First-principles data

Compound & Space group & Functional & Result \\
\hline
KNaRuO4 & Pnna & r2SCAN & formation energy -1.50 eV atom⁻¹ \\
β-TeO2 & Pbca & the RPA on two polymorphs & RPA correction to ΔE relative to the starting polymorph 0.0 meV per atom; energy with respect to the starting phase in the random-phase approximation 0.0 meV per atom \\